Within r2SCAN+rVV10, wurtzite Al0.67Sc0.33N:C,O (2.08% C and 2.08% O on an anion-site basis) (stress-free, one Al32Sc16CN46O SQS, homogeneous ferroelectric reversal along the path through the layered-hexagonal nonpolar reference) is found to have a volume per cation site (at the transition state) of 21.98 Å³, a c/a ratio (at the transition state) of 1.283 and a computed band gap (at the transition state) of 1.64 eV.

The Be_{Si}–Sc_{Si} pair in 4H-SiC (space group P6_3mc) (4H polytype, charge -1, on the Si site with 4 C at 1.88 to 1.89 Å, atom: Be with 4 C at 1.77 to 2.08 Å, part of the defect) was studied in HSE06 ΔSCF on r2SCAN geometries (remark: such values missed their lab check, which had only other elements; HSE06 may give another structure), where its core-level Be 1s binding-energy shift (relative to Be on Si's site at charge -2) equals 0.81 eV.

Within r2SCAN+rVV10, the reaction Pd* + 2 Cl* + 2 N2H4(g) → Pd vacancy + PdCl2(N2H4)2(g) at a top Pd atom (originally bonded to 4 Cl) on (110) surface of α-PdCl2 (1.55 nm² surface cell) (remark: not checked against measurements) is found to have an overall reaction energy per atom removed of 1.07 eV.

Within DD-PBE0 on r2SCAN geometries, cobalt interstitial in amorphous TiSi2O6 (Fermi level in the centre of the gap) (remark: not checked against measurements; a learned potential made the glass) is found to have a most stable charge state of 2 e.

Within r2SCAN with HSE06 band edges, P on Ta's site in ferroelectric LiTaO3 (space group R3c) (remark: the host's gap is unsure; the carriers probably lie mostly on the host's atoms) is found to have a transition level above valence band (+2/0) of 1.73 eV and a transition level below conduction band (+2/0) of 3.70 eV.

Within LAK on r2SCAN geometries, a Ga atom (bonded to 5 O; 3.92 Å from the defect) at an O vacancy (charge +2; the missing O was bonded to 2 Ga and 1 Zn; nearest metals Ga at 2.1 Å, Ga at 2.5 Å, Zn at 2.6 Å, Ga at 2.9 Å and Ga at 3.3 Å) in a-GaZnO (Ga:Zn = 5:1) (remark: such values missed their lab check; a learned potential made the glass; includes a lasting rearrangement of the glass; the sign means little, as η is near 1) is found to have a quadrupole coupling C_Q of ⁷¹Ga of 7.9 MHz.

The Sr_{Zr} defect in monoclinic ZrO2 (total spin moment of 1 μB in the -1 charge state and 0 μB in the -2 charge state) was studied in r2SCAN (remark: one charge is never the lowest (negative U); this method missed its lab check), where its transition level above valence band (-1/-2) equals 0.43 eV and its transition level below conduction band (-1/-2) equals 3.72 eV.

An O atom (of a hydroxyl; neighbours Ga at 1.87 Å (which has 4 O), Ga at 2.22 Å (5 O); H at 0.969 Å; 0.97 Å from the defect) at interstitial H (charge +1; as a hydroxyl; nearest metals Ga at 2.4 Å, Ga at 2.7 Å, Ga at 3.1 Å, Ga at 3.3 Å and Ga at 3.3 Å) in a-Ga2O3 was studied in r2SCAN ΔSCF (remark: a learned potential made the glass; without the cell's charged background, about 0.2 eV higher per unit of positive charge), where its core-level O 1s binding-energy shift (relative to its element's mean in the defect-free film) equals 1.49 eV.

The N_{O}–V_{O} pair in periclase (MgO) (charge +2, spin 1/2, about C2 symmetry, nucleus: Mg with 5 O at 2.08 to 2.13 Å and 1 N at 2.22 Å, 2.22 Å from the atom with the most spin, mean of 2 alike) was studied in HSE06, where its net spin on the atom (in its Voronoi cell) equals -0.003 electrons, its net s spin on the atom (in its PAW sphere) equals -0.001 electrons and its net p spin on the atom (in its PAW sphere) equals -0.001 electrons.

the reaction Pt(CH3)3(Cp)* + O* → Pt(cyclo[CCHCHCHCH])(CH3)3* + OH* on Pt(111) was studied in optB88-vdW//rev-vdW-DF2 (remark: the same calculation in rev-vdW-DF2 missed its lab check), where its activation barrier from the separately adsorbed reactants equals 0.80 eV.

Mo_i at the core of the undissociated 60° dislocation in Si (space group Fd-3m) (Burgers vector 1/2⟨110⟩, line along ⟨110⟩, glide plane (111), core structure: glide set, with a 5/7 ring and its core atoms paired along the line, one defect per 15.4 Å of line) was studied in r2SCAN (remark: not checked against measurements), where its transition level above the bulk valence band (+1/0, in the bulk) equals 0.08 eV.

Within RPBE//rev-vdW-DF2, Ni(iPr-dad)2 adsorbed on Ni/Si-terminated NiSi(111) precovered with 2.6 H per nm² (1.54 nm² cell, iPr-dad: 1,4-diisopropyl-1,4-diazabutadiene) (remark: the same calculation in rev-vdW-DF2 missed its lab check on clean surfaces) is found to have an adsorption energy (negative if bound) of 0.55 eV.

the reaction NiCp2(g) + 3 SiH2I2(g) → NiSi2(s) + CpH(g) + 5/2 C2H4(g) + SiI2(g) + 2 I2(g) was studied in ωB97M(2) with measured sublimation enthalpies and rev-vdW-DF2's formation energy of the solid (remark: the same calculation in ωB97M-V missed its lab check), where its reaction enthalpy at 298 K equals 3.17 eV.

Within PBEsol on HSE06 geometries, the W_{Hf} defect in HfZrO4 (space group Pc) (polar orthorhombic phase, Hf and Zr in alternate (001) planes, charge -1, spin 3/2, about C1 symmetry, nucleus: Hf with 7 O at 2.04 to 2.24 Å, 3.42 Å from the atom with the most spin) is found to have a net spin on the atom (in its Voronoi cell) of 0.011 electrons.

diffusion of the interstitial C along the coincidence interface of Al-terminated θ-CuAl2(001) with two sheets of graphene (matched at 3:20 surface cells, rotated by 15°, graphene strained by 3.5% and -0.4%) was studied in r2SCAN+rVV10 (remark: the same calculation in r2SCAN missed its lab check; an idealized interface), where its migration barrier (along [010]) equals 1.20 eV, its migration barrier (along [-100]) equals 1.20 eV, its migration barrier in the easiest direction minus the bulk's equals 0.37 eV and its migration barrier in the easiest direction minus the bulk's, plus the segregation energy equals 0.44 eV.

A Ga atom (bonded to 4 O at 1.80 to 1.96 Å) in amorphous In-Ga-Zn oxide (In:Ga:Zn = 4:1:1) (defect-free, quenched sample 6) was studied in r2SCAN with semicore states (remark: such values missed their lab check; a learned potential made the glass), where its quadrupole coupling C_Q of ⁷¹Ga equals 29.5 MHz.

A struck Ga lattice atom in InGaAs2 (CuAu-ordered zinc-blende lattice, recoiling atom coordinated by 4 As, 144-atom supercell at 0 K, launched along [-0.41 -1 -0.02] (41° from the nearest bonded neighbour), 1.3 Å impact parameter on the As atom 4.7 Å ahead) was studied in r2SCAN molecular dynamics, where its farthest excursion of the struck atom (after a recoil of 20.6 eV) equals 4.18 Å, its farthest excursion of the struck atom (after a recoil of 22.6 eV) equals 6.31 Å and its farthest excursion of the struck atom (after a recoil of 24.8 eV) equals 6.25 Å.

the reaction CH2C(CH)NCCHN* → CH2C(C)NCCHN* + H* on Co/Si-terminated CoSi2(110) was studied in r2SCAN+rVV10//rev-vdW-DF2 (remark: the same calculation in rev-vdW-DF2 missed its lab check), where its activation barrier from the adsorbed reactant equals 1.58 eV.

Within r2SCAN, the Si_{Zn} defect in MgZn7Se8 (space group F-43m) (ordered alloy, 24g site, CN = 4 (Se), mean bond 2.46 Å) is found to have a unpaired electrons (charge +2) of 0.0, a unpaired electrons (charge +1) of 1 and a unpaired electrons (charge 0) of 0.0.

Within r2SCAN, an additional atom of indium in ZrN (space group Fm-3m) (N-site kick-out, with the displaced N kept in the cell) is found to have a Bader charge of In of -0.71 e, a magnetic moment of In of 0 μB, a relaxation volume of 30.8 Å³, a shortest In-N distance of 2.03 Å and a shortest In-Zr distance of 2.51 Å.

One impact of a neutral 25 eV Ar atom on (101) surface of α-cristobalite (SiO2) with 4.9 F nm⁻² (polar angle 0°, aim 0.1 Å from highest Si, trajectory clearing F at 1.3 Å above the top by 0.72 Å and Si at 0.1 Å below the top by 0.10 Å, T_slab = 0 K) was studied in r2SCAN molecular dynamics (remark: one trajectory, not a mean), where its greatest depth of the Ar (below the host's highest atom, negative above it) equals -1.26 Å, its closest approach of the projectile to any F atom equals 1.62 Å, its closest approach of the projectile to any O atom equals 1.95 Å, its closest approach of the projectile to any Si atom equals 2.11 Å, its greatest recoil energy of any of the slab's Si atoms equals 2.32 eV and its greatest recoil energy of any of the slab's O atoms equals 2.03 eV.

The Pd_{Ga} defect in 3C-GaP (total spin moment of 2 μB in the -1 charge state and 1 μB in the -2 charge state) was studied in DD-r2SCAN (remark: the spin is unsure; such barriers missed their lab check, and real ones can be far lower), where its Marcus capture barrier (electron capture at charge -1) equals 0.72 eV and its Marcus capture barrier (hole capture at charge -2) equals 2.45 eV.

Within r2SCAN, an added oxygen atom in amorphous W2C (one simulation box, in the deepest energy well, surrounded by W at 2.08, 2.14, 2.14 and 2.15 Å) (remark: a learned potential made the glass) is found to have a Bader charge of O of -1.19 e, a rough partial volume of O of 6.1 Å³ and a largest displacement of a host atom (one of W) of 1.45 Å.

Within r2SCAN, a Zn atom (bonded to 3 O and 1 H; to 4 O without the defect; 1.87 Å from the defect) at an O vacancy holding one H (charge +1; as H on metal; the missing O was bonded to 1 Ga and 2 Zn; nearest metals Ga at 1.9 Å, Zn at 1.9 Å, Zn at 2.5 Å, Ga at 3.3 Å and Zn at 3.4 Å) in amorphous oxide with a metal composition of In:Ga:Zn = 1:1:2 (remark: not checked against measurements; a learned potential made the glass; without the cell's charged background, about 0.2 eV higher per unit of positive charge; with the core hole its sign may differ) is found to have an initial-state Zn 1s binding-energy shift (relative to its element's mean in the defect-free film) of 0.66 eV and an initial-state Zn 1s binding-energy shift (relative to the same atom without the defect) of 1.10 eV.

The reaction B(CH3)3(g) → B(CH3)2* + CH3* (dissociative adsorption) at two bonded surface atoms (bare Ge and bare Ge) on otherwise H-covered Ge(110) (1.36 nm² cell) was studied in r2SCAN+rVV10, where its length of the new B-Ge bond in the product equals 2.09 Å and its length of the new C-Ge bond in the product equals 1.97 Å.

Within r2SCAN+rVV10, the nonpolar Pbcn phase of Hf0.5Zr0.5O2 with 3.12% cation-site Al and 1.56% anion-site H substitution (fully relaxed, single Zr16Hf15AlO63H SQS) is found to have an effective coordination number of Al of 5.0, a mean bond length of Al of 1.900 Å, an effective coordination number of Hf of 5.8, a mean bond length of Hf of 2.080 Å, an effective coordination number of Zr of 5.8 and a mean bond length of Zr of 2.094 Å.

Within HSE06, the H interstitial at Si3N4/polar GaN interfaces (in a-Si3N4, 1.0 Å from interface 1 with the Ga face (0001) of GaN, relaxed with 1 N bond(s) at charge +1 and 1 Si bond(s) at charge -1) (remark: one site in one model; a metastable level; the defect moves or rebonds away from this site; this method missed its lab check; includes rebonding) is found to have a vertical level above valence band of GaN (charge 0 to -1) of 3.92 eV, a relaxation energy after the vertical transition (charge 0 to -1) of 2.55 eV and a mass-weighted displacement ΔQ between the charge states (0/-1) of 6.6 amu^½ Å.

Within r2SCAN+rVV10//rev-vdW-DF2, atomic H adsorbed on Si-terminated C54-TiSi2(111) precovered with 5.9 I per nm² (surface cell area 1.36 nm²) (remark: the same calculation in rev-vdW-DF2 missed its lab check on clean surfaces; the surface itself rearranges; the layer has a lower arrangement that the search missed) is found to have a formation energy (against H2(g)) of -0.18 eV and a change in adsorption energy from the clean surface (positive if weaker) of 0.13 eV.

Within HSE06-D3//r2SCAN+rVV10, GeH4 on clean monoclinic HfO2(001) (coverage 0.95 per nm², reacted: split into GeH3 (on O) and H (on Hf), 1 Ge-H bond opened) (remark: not checked against measurements; the surface is metastable, as it has a lower form; other products may be lower) is found to have a reactive adsorption energy from the gas (negative if exothermic) of -1.23 eV.

Within optB88-vdW//rev-vdW-DF2, the reaction Mo(CH2CHCH2)Cp(CO)2* → Mo(CH2CCH2)Cp(CO)2* + H* on Mo(111) (remark: this method puts whole depositions too far uphill) is found to have a reaction energy (each species adsorbed separately) of -0.52 eV.

Within r2SCAN on HSE06 geometries, the Cd_{Ga}–Sn_{Ga} pair in wurtzite GaN (charge +1, spin 1/2, about Cs symmetry, nucleus: Cd with 4 N at 2.13 to 2.25 Å, part of the defect, 2.25 Å from the atom with the most spin) (remark: the isotropic part lacks core polarization) is found to have an isotropic ¹¹¹Cd hyperfine coupling a of 274 MHz and an axial ¹¹¹Cd hyperfine coupling b (A∥ = a + 2b) of -35.6 MHz.

An O atom (of a hydroxyl; neighbours In at 2.10 Å (which has 5 O), In at 2.27 Å (6 O); H at 0.981 Å; 0.98 Å from the defect) at interstitial H (charge +1; as a hydroxyl; nearest metals In at 2.6 Å, In at 2.6 Å, In at 2.6 Å, In at 2.7 Å and In at 2.8 Å) in amorphous In2O3 was studied in LAK ΔSCF on r2SCAN geometries (remark: a learned potential made the glass; without the cell's charged background, about 0.2 eV higher per unit of positive charge), where its core-level O 1s binding-energy shift (relative to its element's mean in the defect-free film) equals 1.42 eV.